Simulation summary

r2SCAN on HSE06 geometries predicts that the Sb_Si–C_i pair in diamond cubic silicon in No. 227 (charge +2, spin 1/2, about Cs symmetry, nucleus: Si with 1 C at 1.77 Å and 2 Si at 2.29 Å, 1.77 Å from the atom with the most spin) (remark: the isotropic part lacks core polarization) has an isotropic ²⁹Si hyperfine coupling a of 26.8 MHz and an axial ²⁹Si hyperfine coupling b (A∥ = a + 2b) of 0.49 MHz.